DFT results

Q: What does hybrid DFT (HSE06) give for the hafnium zirconium tin sulfide Hf2ZrSnS8 (space group P2/m, #10)?
A: The calculated VBM–CBM gap is 1.15 eV.

Task: estimate the rVV10 result for intermetallic Zr4Ti4CdAg3 (space group I4mm, #107) (on the lattice of Zr4Ti4CuAg3).
Answer: DOS near E_F (about ±0.4 eV) 0.938 states/eV per atom

Q: What does rVV10 give for C14H8S6 (space group P21/c) (at 1 GPa)?
A: The lowest Γ-point phonon frequency excluding acoustic modes (imaginary reported as negative) is 15.75 cm^-1.

Q: What does DFT (r2SCAN) give for Ag4Au5Zn (space group P2/m) (-0.5% uniaxial strain along [100])?
A: The average volume per atom is 17.1 A^3/atom.

Task: estimate the DFT (r2SCAN) result for In4PSb3 (space group R3m, #160) (-2.25% uniaxial strain along [0001]).
Answer: average volume per atom 32.4 A^3/atom

Q: What does WC give for Co2Cu3NiAl6 (space group Pm) (+3% uniaxial strain along [001])?
A: The DOS near E_F (about ±0.4 eV) is 0.381 states/eV per atom.

Task: estimate the evGW0@r2SCAN result for Li2HgGeS2Se2 (space group Fmm2, #42) (-1% biaxial strain in the (001) plane).
Answer: calculated VBM–CBM gap 2.68 eV

Q: What does MGGAC give for Sc3CoPt2 (space group P4/mmm)?
A: The DOS near E_F (about ±0.2 eV) is 0.400 states/eV per atom, the degree of spin polarisation around E_F is 28.88 % and the largest atomic spin magnetic moment is 1.460 Bohr magnetons.

Task: estimate the DFT-PBEsol result for the silver manganese fluoride Ag2MnF6 (space group C2/m, #12).
Answer: largest atomic spin magnetic moment 2.554 Bohr magnetons

Q: What does PET-OMat-S (machine-learned potential) give for the zirconium cobalt phosphide ZrCo6P4 (space group P-6m2, #187) (-1.2% biaxial strain in the (10-10) plane)?
A: The average volume per atom is 11.3 A^3/atom.

Q: What does DFT-PBEsol give for the barium copper manganese telluride BaCuMnTe3 (space group P21/m, #11)?
A: The Te-site bond distance averaged over the first neighbor shell is 2.721 Å.

Task: estimate the DFT-PBEsol result for intermetallic NiCuAl3 (space group Imm2, #44).
Answer: DOS near E_F (about ±0.2 eV) 0.291 states/eV per atom